Compound; Symmetry; Case; Theory; Remark; Result
Y3NiZn2Al3; P-62m; point defect He_{i} (q = 0), cell size N_atoms = 27; DFT-LDA; -; DOS near EF (about ±0.4 eV) 0.614 states/eV per atom
Fe4GaAl5; P4/mmm; point defect In_{Ga}, on 1 of 4 sublattice sites; GAM; doubtful; total spin magnetic moment of the cell 25.1 Bohr magnetons
NiV2S4; C2/m; (001) surface, 10.4 Å film; AM05; -; theoretical electronic band gap 0.0 eV
Nb3V4Sn2; P-3m1; -; HISS; doubtful: a missing or small moment may come from starting with too little spin, or none; DOS near EF (about ±0.4 eV) 0.687 states/eV per atom
TaRuCoGa; F-43m; (110) surface, 4.3 Å film; r²SCAN; -; magnetization M 0.1 μB per atom
Sc5RhAu4; P4/mmm; (110)-oriented surface, t_film = 7.0 Å; HSE12s; -; WF 3.6 eV
Co2Pt3Cu; P4/mmm; (101)-oriented surface, t_film = 10.4 Å; HSE12; -; "DOS near EF (about ±0.2 eV) 0.300 states/eV per atom; spin polarisation of the electronic states near the Fermi level -10.90 %; max. atomic spin moment ms 2.518 Bohr magnetons"
Pt3Au2Cu4; C2/m; (100)-oriented surface, t_film = 8.0 Å; BEEF-vdW; -; WF 5.1 eV